We ran MACE-MPA-0 (machine-learned potential) on Ca2SeS in R-3m and found that its volume is 25.0 Å³ per atom.
We ran HSE06 on CaZrHf2O7 in C2 ((001)-plane biaxial strain: +2%, cell clamped out of plane) and found that its mean distance to the nearest neighbour is 2.018 Å, its shortest distance from O to its first shell of neighbours is 1.962 Å and its longest distance from O to its first shell of neighbours is 2.395 Å.